Simulation summary

Compound & Case & Method & Remark & H(298 K) − ΣH(free reactants, 298 K) [kJ/mol] \\
\hline
intermediate of the gas-phase ligand exchange MoF6 + Al(N(CH3)2)3 → Mo(N(CH3)2)F5 + Al(N(CH3)2)2F & S = 0, new bonds formed and old bonds not yet broken & PW6B95-D3(BJ)//ωB97X-D3(BJ) & not checked against measurements & -152.7 \\
reactant complex of the gas-phase protolysis IrCp(CO)2 + HCOOH → Ir(HCOO)(CO)2 + CpH & singlet state & ωB97M-V//ωB97X-D3(BJ) & not checked against measurements & -32.9 \\
reactant complex of the gas-phase protolysis Ru(C2H5)Cp(CO)2 + HCOOH → Ru(C2H5)(HCOO)(CO)2 + CpH & singlet state & ωB97M-V//ωB97X-D3(BJ) & not checked against measurements & -24.1 \\
GaF₂···SiH₃F product complex formed by gas-phase abstraction from GaF₃ by SiH₃ & calculated as a doublet & PBE0-D3(BJ)//ωB97X-D3(BJ) & not checked against measurements & -143.3 \\